Computed values

r2SCAN gives cubic Tl$_2$PaSbO$_6$ (Fm$\bar{3}$m) a calculated SOC-corrected minimum direct gap of 1.94 eV.
r2SCAN predicts that tetragonal LaAu$_4$Ge$_2$ (P4$_2$/mnm) has a mean atoms-in-molecules (AIM) basin volume for La of 21.9 Å³, a mean atoms-in-molecules (AIM) basin volume for Au of 21.1 Å³ and a mean atoms-in-molecules (AIM) basin volume for Ge of 16.8 Å³.
r2SCAN + spin-orbit coupling predicts that K5InMo4O16 (C2/c) has a r2SCAN gap with SOC of 3.99 eV.
r2SCAN + spin-orbit coupling predicts that monoclinic Pb$_2$RhF$_7$ (P2$_1$/c) has a VB spin splitting of 0.00 meV, a linear-in-k valence-band spin-splitting parameter of 0.00 eV Å, an energy separation of the spin-split conduction bands of 0.00 meV and a spin-splitting coefficient α for conduction electrons of 0.00 eV Å.
r2SCAN+U predicts that orthorhombic CaNi$_2$O$_3$(O$_2$) (Pmmn) has a bulk modulus of 100 GPa.
r2SCAN gives Hf2FeCo (Fm-3m) a μ_0M_s of 0.22 T and a spin polarisation at the Fermi level of 49 %.
r2SCAN gives tetragonal Sr$_2$NiPd$_4$Sn$_3$ (P$\bar{4}$m2) a Bader partial charge averaged over Sr sites of 1.42 e, a Bader partial charge averaged over Ni sites of -0.04 e, a Bader partial charge averaged over Pd sites of -0.84 e and a Bader partial charge averaged over Sn sites of 0.18 e.
r2SCAN+U gives tetragonal copper cobaltite (I4$_1$/amd) a mean Cu spin magnetic moment including the spin polarization it induces of 1 μB.
r2SCAN predicts that orthorhombic Cu$_3$Sn (Cmcm) has a reflectivity (450 nm) of 61 %, a reflectivity (550 nm) of 56 %, a reflectivity (633 nm) of 50 % and a reflectivity (650 nm) of 50 %.
HSE06 gives Li4Ge (P213) a calculated energy gap of 0.44 eV.
r2SCAN+rVV10 shifted to the HSE06 gap gives monoclinic Tl$_2$SrZrSe$_4$ (P2/m) a refractive index at 589 nm nearly normal to the bc plane of 3.22, a refractive index n$_b$ at 589 nm of 3.39 and a RI at 589 nm (9° from the c axis) of 4.31.
r2SCAN+rVV10 predicts that C10H4Fe2O7S (P-1) has a mean atoms-in-molecules (AIM) basin volume for Fe of 9.1 Å³, a mean atoms-in-molecules (AIM) basin volume for H of 6.4 Å³, a mean atoms-in-molecules (AIM) basin volume for C of 9.5 Å³, a mean atoms-in-molecules (AIM) basin volume for O of 19.4 Å³ and a mean atoms-in-molecules (AIM) basin volume for S of 23.6 Å³.
r2SCAN predicts that rhombohedral germanium(IV) oxide (R32) has an energy offset between the first and second valence bands of 0.19 eV.
r2SCAN predicts that Ag8ZnGa6 (R-3) has a resistivity–mean free path product along the worst axis of 21.2 ×10⁻¹⁶ Ω m².
r2SCAN gives tetragonal NaLaCd$_2$O$_4$ (I4/mmm) an energy offset between the first and second valence bands of 0.00 eV.
r2SCAN gives YPd4Au2 (I4/mmm) a resistivity–mean free path product along the worst axis of 20.0 ×10⁻¹⁶ Ω m².